First-principles data

According to r2SCAN, the 193Ir Mössbauer resonance in IrCrSbO6 (No. 102) has a quadrupole splitting ΔE_Q of Ir of -4.37 mm/s, an iridium electric field gradient (V_zz) of -26.3 ×10²¹ V/m² and a quadrupole asymmetry parameter for iridium of 0.69.

According to HSE06+SOC, YLa4N5 (No. 79) has an intrinsic carrier concentration at 600 K of 5.8e+15 per cm³ and an intrinsic carrier concentration at 900 K of 2.6e+17 per cm³.

At the r²SCAN+SOC level, Ir2SrO6 (No. 162) shows a magnetocrystalline anisotropy K of 7.25 MJ/m³ and a MCA energy of 2.9 meV per magnetic atom.

At the r²SCAN with HSE06 band edges level, F vacancy in tetragonal LaOF (P4/nmm) (in the growth that favours it most) (remark: further charges may be stable) shows a formation energy with the Fermi level at midgap of -0.67 eV.

At the HSE06 level, Ag_i in amorphous Al18.18O63.64Zr18.18 (averaged over sites) (remark: this method missed its lab check; a learned potential made the glass; only 1 of 6 sites gave a value) shows a vertical CTL (+2 → +3) vs. VBM of -0.57 eV and a vertical CTL (+2 → +3) depth from the CBM of 6.11 eV.

At the r2SCAN level, Al2InN3 (No. 36) shows a powder SHG coefficient of 1.54 pm/V, a largest nonlinear optical coefficient d with fundamental and second harmonic polarised in the same direction of 2.72 pm/V and a Miller's rule coefficient Δ of 0.023 pm/V.

According to r²SCAN+rVV10, Y2BaO2 (No. 139) has a resistivity–mean free path product along the worst axis of 681 ×10⁻¹⁶ Ω m².

At the r2SCAN level, MnSe (No. 186) shows a 1D u_rms(Mn) at 298 K of 0.135 angstrom and a 1D u_rms(Se) at 298 K of 0.126 angstrom.